Calculated properties

GFN1-xTB (tight binding) run on 24R-SiC, at 8 GPa finished: hole conductivity effective mass (directional harmonic mean) = 0.897 m_e [lab value: SiC (4H, P63mc) at ambient pressure: hole mass = 1 m_e (300 K)]